PBE run on GaS, sheet finished: ionization potential = 6.27 eV
LDA run on SnGeSSe (Pm), sheet, 4 layers (remark: doubtful) finished: ionization potential = 5.19 eV
PBE run on Bi2Te3 (R-3m), sheet, 2 layers finished: ionization potential = 4.95 eV; vs experimental value: Bi2Te3 (R-3m): ionisation energy 5.3 eV (photoemission threshold)
LDA run on MgGeO3 (C2/m), (001) surface, 5.9 Å film finished: ionization potential = 7.10 eV